{"compound": "orthorhombic CuGa2Te4", "space_group": "Ama2", "method": "r²SCAN+rVV10", "ΔHf [eV per atom]": -0.3}
{"compound": "orthorhombic Ir5Ni", "space_group": "Cmmm", "method": "SevenNet-0 (machine-learned potential)", "ΔHf [eV per atom]": 0.0}
{"compound": "Sn3Bi2Se6", "space_group": "P-31m", "method": "r²SCAN", "ΔHf [eV per atom]": -0.4}
{"compound": "rhombohedral Cd3SnPbSe5", "space_group": "R3m", "method": "r²SCAN", "ΔHf [eV per atom]": -0.6}
{"compound": "CCl2OS", "space_group": "P21/c", "method": "rMS-RPBEl", "remark": "doubtful: it includes the strain energy of another functional's geometry", "ΔHf [eV per atom]": -0.3}
{"compound": "Sc4ZrZn5", "space_group": "P4/mmm", "method": "rev-vdW-DF2", "remark": "doubtful: it includes the strain energy of another functional's geometry", "ΔHf [eV per atom]": -0.4}
{"compound": "tetragonal MnCo3", "space_group": "P4/mmm", "method": "vdW-DF2", "ΔHf [eV per atom]": 0.0}
{"compound": "monoclinic InGaAlSb3", "space_group": "Cm", "method": "MS-PBEl", "remark": "doubtful: it includes the strain energy of another functional's geometry", "ΔHf [eV per atom]": -0.1}
{"compound": "monoclinic Pt2S3Te", "space_group": "C2/m", "method": "PET-OMAD-S (machine-learned potential)", "remark": "doubtful: it includes the strain energy of another functional's geometry", "ΔHf [eV per atom]": -0.4}
{"compound": "orthorhombic Ag5Sn", "space_group": "Amm2", "method": "PET-MAD-S 1.6 (machine-learned potential)", "ΔHf [eV per atom]": 0.0}
{"compound": "orthorhombic IrPtNi2Si5", "space_group": "Imm2", "method": "PBEsol", "ΔHf [eV per atom]": -0.4}
{"compound": "tetragonal TiMnIrCu", "space_group": "P4_2/mmc", "method": "r²SCAN+rVV10", "remark": "doubtful", "ΔHf [eV per atom]": -0.5}
{"compound": "orthorhombic K2PdTe2", "space_group": "Cmc2_1", "method": "r²SCAN", "ΔHf [eV per atom]": -0.9}
{"compound": "tetragonal Rb2HgSnSe4", "space_group": "I-42m", "method": "SevenNet-l3i5 (machine-learned potential)", "ΔHf [eV per atom]": -0.7}
{"compound": "Si3H10Cl2N2O4", "space_group": "P-1", "method": "HSE06+D3(BJ)", "remark": "doubtful: the cell isn't fully relaxed", "ΔHf [eV per atom]": -0.2}
{"compound": "tetragonal UAu2Si2", "space_group": "P4/nmm", "method": "rVV10", "remark": "not the ground state; doubtful: it includes the strain energy of another functional's geometry", "ΔHf [eV per atom]": -0.1}
{"compound": "tetragonal LaPt2Zn2", "space_group": "I4/mmm", "method": "r²SCAN", "ΔHf [eV per atom]": -0.9}
{"compound": "tetragonal YPb2", "space_group": "I4_1/amd", "method": "r²SCAN", "ΔHf [eV per atom]": -0.3, "measured": "YPb2 (phase not stated): formation enthalpy -0.3859 eV/atom (direct isoperibol calorimetry)"}
{"compound": "cubic MnFe2Al", "space_group": "F-43m", "method": "RPA@PBEsol", "remark": "not the ground state; doubtful: it includes the strain energy of another functional's geometry", "ΔHf [eV per atom]": -0.2}
{"compound": "trigonal Ti3PO2", "space_group": "P-3m1", "method": "PBEsol", "ΔHf [eV per atom]": -1.9}
{"compound": "WPt3", "space_group": "P4/mmm", "method": "r²SCAN", "ΔHf [eV per atom]": -0.2}
{"compound": "Co4CN", "space_group": "Fdd2", "method": "r²SCAN", "remark": "doubtful: it includes the strain energy of another functional's geometry", "ΔHf [eV per atom]": 0.2}
{"compound": "monoclinic Cr3WTi2C6", "space_group": "C2/m", "method": "SevenNet-0 (machine-learned potential)", "ΔHf [eV per atom]": -0.3}
{"compound": "trigonal Ti2ZrSe2Te4", "space_group": "P3m1", "method": "LDA", "remark": "doubtful: it includes the strain energy of another functional's geometry", "ΔHf [eV per atom]": -0.7}